Calculated properties

Crystal, Symmetry, Case, Method, Remark, E_surf [J/m^2], observed
CuAgS(010) surface, "Cmcm, #63", film 6.7 angstroms in thickness, SevenNet-l3i5 (machine-learned potential), -, 0.27, -
AlScN2(11-20) surface, "P-6m2, #187", film 7.0 angstroms in thickness, SCAN, doubtful: it includes the strain energy of another functional's geometry, 1.50, -
Sc, Fm-3m, "(111) surface, 5.4 Å film", PBE, -, 1.13, -
Ag3Au(0001) surface, "P6_3/mmc, #194", film 7.0 angstroms in thickness, EAM (force field), -, 0.94, -
Al4CuRh(100) surface, "I422, #97", film 6.0 angstroms in thickness, PET-MAD-S 1.6 (machine-learned potential), -, 1.73, -
Zn2SeTe(11-20) surface, "P3m1, #156", film 6.2 angstroms in thickness, RPBE, -, 0.20, -
RbCsH2(11-20) surface, "R-3m, #166", film 11.0 angstroms in thickness, PW91, doubtful: it includes the strain energy of another functional's geometry, 0.22, -
AgW3(111) surface, "Pm-3m, #221", film 9.2 angstroms in thickness, BLYP, doubtful: it includes the strain energy of another functional's geometry, 1.78, -
Li3PSe4(100) surface, "I-42m, #121", film 14.9 angstroms in thickness, TPSS, doubtful: it includes the strain energy of another functional's geometry, 0.33, -
Mg3Au, P63/mmc, "(0001) surface, 17.0 Å film", EAM (force field), -, 0.31, -
epsilon-TaN(10-10) surface, "P-62m, #189", film 15.1 angstroms in thickness, PET-MAD-S 1.6 (machine-learned potential), -, 3.46, -
BeCdSn2P4, I-4, "(100) surface, 14.2 Å film", PBE, -, 0.85, -
zinc-blende CuCl(110) surface, -, film 9.4 angstroms in thickness, PBEsol, -, 0.02, -
CoFe, P-6m2, "(11-20) surface, 3.6 Å film", PBEsol, -, 2.70, -
stishovite (SiO2), "P4_2/mnm, #136", "(110) surface plane, film 8.9 angstroms in thickness", PBE, doubtful: it includes the strain energy of another functional's geometry, 1.38, SiO2 (phase not stated): mean surface energy = 0.307 J/m² (silica)
NiCo2Si6(11-20) surface, "P-3m1, #164", film 3.8 angstroms in thickness, r2SCAN+rVV10, -, 1.93, -